{"compound": "Ca2MgS3", "space_group": "Immm", "method": "SevenNet-0 (machine-learned potential)", "bulk modulus B0 [GPa]": 63}
{"compound": "BaCaAsP", "space_group": "P3m1", "method": "BEEF-vdW", "bulk modulus B0 [GPa]": 40}
{"compound": "Zn6Te5S", "space_group": "P31m, trigonal", "method": "Stillinger-Weber (force field)", "bulk modulus B0 [GPa]": 66}
{"compound": "MgTi2Nb", "space_group": "P4/mmm, tetragonal", "method": "GGA-PBEsol", "bulk modulus B0 [GPa]": 84}
{"compound": "Mg3V2O8", "space_group": "R-3m", "method": "r²SCAN", "bulk modulus B0 [GPa]": 126}
{"compound": "MgGaAlSe2TeS", "space_group": "P1, triclinic", "method": "PET-MAD-S 1.6 (machine-learned potential)", "bulk modulus B0 [GPa]": 37}
{"compound": "Sn2GeSi", "space_group": "Ama2, orthorhombic", "method": "PET-OMat-S (machine-learned potential)", "bulk modulus B0 [GPa]": 46}
{"compound": "CsCd2BO3Cl2", "space_group": "R32, rhombohedral", "method": "PBEsol+D3", "bulk modulus B0 [GPa]": 25}
{"compound": "black P", "space_group": "Cmce", "method": "r²SCAN+D3(BJ)", "bulk modulus B0 [GPa]": 35, "measured": "bulk modulus = 30 GPa (black)"}
{"compound": "ZnCd4Se2S3", "space_group": "C2, monoclinic", "method": "Stillinger-Weber (force field)", "bulk modulus B0 [GPa]": 62}
{"compound": "HfNb2Pd15Si3", "space_group": "Cmmm, orthorhombic", "method": "PET-OMAD-S (machine-learned potential)", "bulk modulus B0 [GPa]": 189}
{"compound": "La3YNi4O10", "space_group": "Pm, monoclinic", "method": "PET-MAD-S 1.6 (machine-learned potential)", "bulk modulus B0 [GPa]": 135}
{"compound": "Y2ScAlO6", "space_group": "P21/c", "method": "MACE-MPA-0 (machine-learned potential)", "bulk modulus B0 [GPa]": 180}
{"compound": "Mo3Ga2B2", "space_group": "Immm, orthorhombic", "method": "SevenNet-0 (machine-learned potential)", "bulk modulus B0 [GPa]": 234}
{"compound": "Mg5NiZn4", "space_group": "P4/mmm, tetragonal", "method": "PET-OMat-S (machine-learned potential)", "bulk modulus B0 [GPa]": 55}
{"compound": "HfZr3Si8", "space_group": "Cm, monoclinic", "method": "r²SCAN", "bulk modulus B0 [GPa]": 131}
{"compound": "Hf2ZrVMn2Si4", "space_group": "Cm, monoclinic", "method": "GGA-PBEsol", "bulk modulus B0 [GPa]": 172}
{"compound": "La6RhSn2", "space_group": "P-62m, hexagonal", "method": "PET-OMat-S (machine-learned potential)", "remark": "doubtful: it relaxed to a cell whose proportions differ from the given one's by over 8%", "bulk modulus B0 [GPa]": 44}
{"compound": "InGaSe3", "space_group": "Cmc2_1, orthorhombic", "method": "rVV10", "bulk modulus B0 [GPa]": 35}
{"compound": "HfV8W3", "space_group": "P3m1, trigonal", "method": "PET-OMat-S (machine-learned potential)", "bulk modulus B0 [GPa]": 199}
{"compound": "MgMnF4", "space_group": "C2/c, monoclinic", "method": "PET-OMat-S (machine-learned potential)", "bulk modulus B0 [GPa]": 77}
{"compound": "Pu2SeS", "space_group": "P4/mmm", "method": "MACE-MPA-0 (machine-learned potential)", "bulk modulus B0 [GPa]": 69}
{"compound": "Ta3SiGe5", "space_group": "C2, monoclinic", "method": "PET-OMat-S (machine-learned potential)", "bulk modulus B0 [GPa]": 155}
{"compound": "Cd5S3SeTe", "space_group": "Imm2, orthorhombic", "method": "Stillinger-Weber (force field)", "bulk modulus B0 [GPa]": 55}